Computed values

We ran r²SCAN on YCuSi (P63/mmc) (remark: metallic, and in good metals electrons carry most of the heat) and found that its electronic heat conductivity λe at 300 K by the Wiedemann–Franz–Lorenz law is 16 W/m-K, its Pugh's ductility index (B/G) is 1.65, its speed of longitudinal sound waves is 5.84 km/s, its speed of sound (transverse waves) is 3.38 km/s, its average elastic wave velocity vm is 3.76 km/s, its Debye temperature is 422 K and its κ_min is 1.0 W/m-K.
When Nb2FeSi2 (Immm) is calculated with r²SCAN, the Js is 0.30 T and the DOS spin polarization at EF is -46 %.
We ran r²SCAN on CsBaErO3 (Cmcm) and found that its effective hole mass along the crystallographic c axis is 1.7 mₑ, its effective hole mass parallel to a is 2.2 mₑ and its mh* (∥ b) is 7.8 mₑ.
When Y3AgGa2 (P-3m1) is calculated with r²SCAN, the mean interband ε″ (800–2500 nm) is 24.